PBEsol ΔSCF on r2SCAN+rVV10 geometries gives a surface Al atom (bonded to 3 O, and to O of the adsorbate; 0.2 Å above the adsorbate-free surface's top heavy atom) beside reacted SiMe3(OMe) (split into C3H9OSi (on Al and O) and CH3 (on Al)) on clean (0001) face of Al2O3 in the alpha phase (areal coverage of 0.73 per square nanometer) (remark: its lab check passed, but had no case like this; other products may be lower) an Al 2p3/2 core-level shift with respect to the substrate line of -0.07 eV.

RPBE ΔSCF on r2SCAN+rVV10 geometries gives an Al atom (in C2H6Al; bonded to 2 C, and to 4 W of the surface) of reacted AlMe2Cl (split into C2H6Al (on W) and Cl (on W)) on clean W(110) (areal coverage of 0.88 per square nanometer) (remark: not checked against measurements; other products may be lower) an Al 2p3/2 core-electron binding energy shift (ΔCEBE) relative to Al attached to 2 C and Cl in an isolated (CH3)2AlCl molecule, once the adsorbate-free surface's work function is added of -3.34 eV.